Calculated properties

compound; case; method; remark; log10 of the net rate per site in s⁻¹, ignoring competing reactions (250 °C); log10 of the net rate per site in s⁻¹, ignoring competing reactions (400 °C); log10 of the net rate per site in s⁻¹, ignoring competing reactions (550 °C)
clean (110) surface of tungsten; "reaction MoF6 → MoF5* + F* at a full inhibitor layer of aniline (bound by aniline → C6H6N* + ½ H2; 2.0 per nm²), at a gas pressure of 10 Pa, in a 1.48 nm² simulation cell"; transition-state theory on rev-vdW-DF2//r2SCAN+rVV10; "not checked against measurements; an unconfirmed saddle; other bonds change too; with estimated vibrations"; 4.2; 4.1; 3.8